First-principles data

Q: What does transition-state theory on ωB97M-V//r2SCAN+rVV10 give for the etch step (*N)2SiF2 + HCl(g) → (*N)SiClF2 + *NH (HCl breaking the Si-N back bond; once the site has reacted with 1 HF; the site also has a dative bond to *NH2) on β-Si3N4(0001) with 6.0 NH2 and 6.0 NH per nm² (1.50 nm² cell) (remark: r2SCAN+rVV10 missed its lab check on barriers; a higher saddle may lie on the way; a lower path may exist)?
A: The log10 of the gas-surface reaction rate per open site in s⁻¹ at 1 Torr and 250 °C, gas phase as the initial state is -17.5, the log10 of the gas-surface reaction rate per open site in s⁻¹ at 1 Torr and 600 °C, gas phase as the initial state is -9.7, the log10 of the unimolecular rate constant in s⁻¹ at 25 °C, adsorbed state to transition state is -35.1, the log10 of the unimolecular rate constant in s⁻¹ at 250 °C, adsorbed state to transition state is -14.7 and the log10 of the unimolecular rate constant in s⁻¹ at 600 °C, adsorbed state to transition state is -3.8.